DFT results

When Ti4IrNi3 [R-3m, No. 166] (-0.8% (0001) biaxial strain) is calculated with HSE03, the calculated electronic band gap is 0.00 eV.

When ordered Mg0.25Zn0.75Se0.25Te0.75 [Amm2, No. 38] is calculated with PET-OMat-S (machine-learned potential), the incompressibility is 42 GPa.